DFT results

Calculations on Sn₃S₄Se₂ in P3m1 (ε_biax = +2.4% in the (0001) plane) with MACE-MPA-0+D3(BJ) (machine-learned potential) yield a cell volume per atom of 24.3 Å³/atom.
Calculations on GaAlSe₃ in Cm with PBEsol yield a cell volume per atom of 22.0 Å³/atom.